Simulation summary

Task: estimate the r2SCAN (VASP) result for Y_Al at the (111) CTB in Al (space group No. 225) (remark: this method missed its lab check; the reference site may not be converged; no larger than its uncertainty).
Answer: change in the fault energy per 1% of sites (estimated for a dilute random solution) -4.9 mJ/m²

Task: estimate the r²SCAN result for Co replacing Ru at the I_1 fault, (0001) plane, in Ru (space group No. 194) (remark: this method missed its lab check; the reference site may not be converged).
Answer: change in the fault energy per 1% of sites (estimated for a dilute random solution) -5.2 mJ/m²

Task: estimate the r²SCAN result for Mn_Cu at the ESF on the (111) plane in Cu (space group No. 225) (remark: this method missed its lab check).
Answer: change in the fault energy per 1% of sites (estimated for a dilute random solution) -1.2 mJ/m²